pristine p(2×2)-reconstructed Si(100) with buckled dimers, surface Si atom (bonded to 3 Si, and to In of the adsorbate; 0.3 Å below the adsorbate-free surface's top heavy atom; one of 2 alike) beside reacted InMe3 (split into CH3In (on Si) and 2 × CH3 (on Si)), coverage 0.85 per nm² / r2SCAN+rVV10 (remark: other products may be lower) / shortest Si-Si bond distance: 2.37 angstrom / d<sub>max</sub>(Si–Si): 2.41 angstrom / surface–adsorbate Si–In bond length: 2.65 angstrom
pristine C54 TiSi<sub>2</sub>(001), surface Si atom (bonded to 3 Si and 4 Ti, and to Si of the adsorbate; level with the adsorbate-free surface's top heavy atom) beside reacted SiCl4 (split into Cl3Si (on Si and Ti) and Cl (on Ti)), coverage 0.64 per nm² / r2SCAN+rVV10 (remark: the thin slab distorts; the surface is metastable, as it has a lower form; other products may be lower) / shortest Si-Si bond distance: 2.53 angstrom / d<sub>max</sub>(Si–Si): 2.58 angstrom / minimum Si–Ti bond length: 2.59 angstrom / length of the longest silicon–titanium bond: 3.01 angstrom / distance from Si to the bonded Si atom of the adsorbate: 2.29 angstrom
bare Si<sub>0.5</sub>Ge<sub>0.5</sub>(100) in the p(2×2) buckled-dimer reconstruction, surface Si atom (bonded to 2 Si and Ge, and to N of the adsorbate; 0.6 Å below the adsorbate-free surface's top heavy atom) beside reacted SiMe2(NMe2)2 (split into C4H12NSi (on Ge and Si) and C2H6N (on Si)), coverage 0.82 per nm² / r2SCAN+rVV10 (remark: one random arrangement of the alloy; other products may be lower) / shortest Si-Si bond distance: 2.33 angstrom / d<sub>max</sub>(Si–Si): 2.40 angstrom / length of the Si–Ge bond: 2.51 angstrom / surface–adsorbate Si–N bond length: 1.96 angstrom